{"formula": "strontium-doped HfO2, antipolar orthorhombic phase (Pbca), 3.12% of cation sites doped, 1.56% of oxygen sites vacant as compensation", "case": "clamped to the polar phase's (111) plane at 0% biaxial strain, in its own lowest orientation, one quasi-random Hf31SrO63 cell", "xc": "GGA-PBEsol", "remark": "not checked against measurements", "energy difference from the polar Pca2_1 film, E − E_film(Pca2_1) [meV per formula unit]": -15.3}
{"formula": "amorphous InGaZnO4 of low density (5.24 g/cm³)", "case": "O atom (bonded to 1 In and 2 Ga at 1.85 to 2.18 Å), defect-free, quenched sample 4", "xc": "r²SCAN", "remark": "such values missed their lab check; a learned potential made the glass", "C_Q(¹⁷O) [MHz]": 6.17, "EFG asymmetry parameter η": 0.18}
{"formula": "clean (100)-oriented TiN surface", "case": "tetrakis(dimethylamido)molybdenum adsorbed on a full inhibitor layer of bis(dimethylamino)dimethylsilane (bound by SiMe2(NMe2)2 → SiC4H12N* + C2H6N*; 1.1 per nm²), less one molecule per cell,, 1.78 nm² cell, gas at 10 Pa", "xc": "transition-state theory on r2SCAN+rVV10", "remark": "not checked against measurements; with estimated vibrations", "lg θ_eq for molecular adsorption at 250 °C, with no reactions considered": 0.0}
{"formula": "the aqueous oxidation of the Ge-Si bond of GeH(GeH3)2-SiH3 (a cluster model of SiGe) by H2O2", "case": "3 further explicit waters, etchant at 1 mol/L, multistep oxidation", "xc": "ωB97M-V/C-PCM//B3LYP-D4", "remark": "this method missed its lab check; the change with temperature is unreliable; ωB97M-V's barriers for Ge and SiGe are far above those from measured etch rates", "log10 of the pseudo-first-order Eyring rate constant per bond in s⁻¹ at 80 °C and 1 mol/L etchant": -9.7}